DFT results

When B1 BaSe (at 1 GPa) is calculated with r2SCAN, the conduction-band effective mass is 0.40 m_e.

We ran PBE+U on NaCo2F7 (space group C2/c) and found that its net magnetization is 0.00 Bohr magnetons per atom.

When Mg3CdZn2O6 (space group P3m1) is calculated with MACE-MPA-0 (machine-learned potential), the incompressibility is 111 GPa.

When TiSi2O6 (space group C2, No. 5) is calculated with PBEsol, the orientationally averaged effective hole mass (harmonic average) is 2.696 m_e.

When a sheet of ZrRe2O8 is calculated with revPBE, the electronic DOS in a window of about ±0.2 eV centered on the Fermi energy is 0.412 states/eV per atom.

We ran PBE on Si2CGe (space group P3m1, No. 156) and found that its electronic DOS in a window of about ±0.2 eV centered on the Fermi energy is 0.244 states/eV per atom.

When In3P2As (space group Imm2, No. 44) is calculated with HSE06, the theoretical energy band gap is 1.12 eV.

We ran r2SCAN on TiTaSi2 (space group P-6m2, No. 187) (+1.12% shear, axes [11-20] and [0001]) and found that its nearest-neighbor distance averaged over all atoms is 2.648 Å, its minimum distance from Ta to its nearest neighbors is 2.685 Å and its longest Ta–X distance (X = first-shell neighbor) is 2.929 Å.